Simulation summary

NbTiCAs in P4/mmm | AM05 | E_form -0.23 eV/atom
YPt2Sn in Fm-3m | DFT-PBEsol | E_form -0.90 eV/atom
MoWCGe in P3m1 | DFT-r2SCAN | E_form 0.07 eV/atom
HfWTiC3 in P3m1 | DFT-PBE (remark: doubtful: it includes the strain energy of another functional's geometry) | E_form -0.62 eV/atom
ordered ScSe0.75S0.25 in Pm-3m | SCAN (remark: doubtful: it includes the strain energy of another functional's geometry) | E_form -1.83 eV/atom
HfY2B6 in R-3m | DFT-PBE | E_form -0.69 eV/atom
RuWN in R3m | DFT-PBE | E_form 0.10 eV/atom
MoWTaN3 in P3m1 | DFT-r2SCAN | E_form -0.61 eV/atom
HfSiC2 in R3m | DFT-r2SCAN (remark: doubtful: it includes the strain energy of another functional's geometry) | E_form -0.13 eV/atom
MoTiN in R3m | DFT-PBEsol | E_form -0.91 eV/atom
MgAgAs-type SnAuLu | DFT-PBEsol | E_form -0.84 eV/atom
L10 NiCu in P4/mmm | MACE-MPA-0 (machine-learned potential) | E_form 0.05 eV/atom
TaWN2 in P3m1 | DFT-PBEsol | E_form -0.49 eV/atom
Al2NP in R-3m | DFT-PBE | E_form -0.43 eV/atom
LaPd2Pb in P4/mmm | DFT (LDA) | E_form -0.55 eV/atom
Ru3NbAl2 in P4/mmm | PET-OMAD-S (machine-learned potential) | E_form -0.60 eV/atom
AlWZrC in P-6m2 | revPBE | E_form -0.37 eV/atom
ScGa2AlN4 in Cmmm | DFT (LDA) | E_form -1.12 eV/atom
normal spinel magnesium aluminium oxide | DFT-PBEsol | E_form -3.10 eV/atom; vs experiment: formation enthalpy -2299.3 kJ/mol (spinel, 298 K)
NbRe2 in P-3m1 | PET-OMAD-S (machine-learned potential) | E_form -0.03 eV/atom
chalcopyrite lithium gallium ditelluride in I-42d | DFT-r2SCAN (remark: doubtful: it includes the strain energy of another functional's geometry) | E_form -0.75 eV/atom
VWC2 in P-6m2 | RPBE (remark: doubtful: it includes the strain energy of another functional's geometry) | E_form -0.17 eV/atom
SnPbSSe in R3m | DFT (LDA) | E_form -0.49 eV/atom
ordered In0.5Al0.5N in P3m1 | DFT-PBEsol | E_form -0.66 eV/atom